DFT results

The Si_Hf–V_O complex in ordered Hf0.5Zr0.5O2 [Pc] (orthorhombic (polar), (001) planes occupied alternately by Hf and Zr, defect charge +2, O site with CN = 3, C1 local symmetry) was studied in RPBE at r²SCAN's lattice, where its mean Si–O distance (defect Si to 4 O neighbours) equals 1.696 Å.

Within r²SCAN, the Al_Ge–Si_Ge complex in hexagonal GeO2 (charge state -1, C1 symmetry) is found to have a mean Si–O distance (defect Si to 4 O neighbours) of 1.627 Å, a mean Al–O distance (defect Al to 4 O neighbours) of 1.749 Å and a net spin magnetic moment of 0 μB.